According to TASK, NaNCO (R3m, No. 160) (-2.4% biaxial strain in the (0001) plane) has a hole mass (harmonic mean over directions) of 2.299 m_e.

According to GGA-PBEsol, ordered In0.6Sc0.4N (C2/m, No. 12) (+3% uniaxial strain along [001], other dimensions held) has a mean electron mass of 0.17 electron masses.

According to r²SCAN, magnesium rhodium cobalt carbide (MgRh2CoC) (P4/mmm, No. 123) has a density of states within about 0.2 eV of the Fermi level of 0.376 states/eV per atom, a spin polarisation near the Fermi level of -57.01 %, a shear modulus (Hill average) of 101.5 GPa, a Young's modulus (Hill average) of 260.1 GPa, an elastic constant C11 of 400.6 GPa and an elastic constant C12 of 121.6 GPa.

At the r2SCAN+rVV10 level, MgIr2Se6 (Cmmm) (remark: doubtful: it includes the strain energy of another functional's geometry) shows an energy of formation of -0.27 eV per atom.